LaAuAl6 (#123) was studied in PBEsol, where its density of states within about 0.2 eV of the Fermi level equals 0.292 states/eV per atom, its shear modulus (Hill average) equals 41.79 GPa, its Young's modulus (Hill average) equals 107.8 GPa, its elastic constant C11 equals 125.6 GPa, its elastic constant C12 equals 52.73 GPa and its elastic constant C13 equals 69.85 GPa.
silicon carbide (#156) (+1.5% (11-20) biaxial strain) was studied in HSE06, where its lowest optical phonon at the zone centre (negative if imaginary) equals 169.2 cm⁻¹.
Bi2O2S (P-3m1) (-2% biaxial strain in the (0001) plane) was studied in PBEsol (remark: without LO-TO splitting), where its top optical phonon equals 376 cm-1.
Within HSE06, MgZrMn4 (#216) is found to have a lowest optical phonon at the zone centre (negative if imaginary) of 97.35 cm⁻¹.